First-principles data

crystal	symmetry	case	theory	interlayer binding energy (HSE06+MBD-FI) [meV Å⁻²]
trigonal Sb4As2Te3	P-3m1	scheme: MBD-FI, parts: layers	HSE06+MBD-FI (on r²SCAN+D4's structures)	17.1